Computed values

Crystal  Space group  System  Theory  Result
rhombohedral lead zinc selenide (PbZn3Se4)  R3m  -  DFT-PBEsol  hole mass (harmonic mean over directions) 0.486 m_e
monoclinic zirconium cobalt platinum germanide (Zr4CoPt3Ge4)  Pm  -  DFT-PBEsol  density of states within about 0.4 eV of the Fermi level 0.515 states/eV per atom
monoclinic ordered Cu2CdGeSe0.5S0.5Te3  Cm  -1.5% biaxial strain in the (001) plane  B3PW91  calculated band gap 0.9 eV
tetragonal ordered GeS0.375Se0.5Te0.125  P4/mmm  -  DFT (LDA)  energy of formation -0.3 eV/atom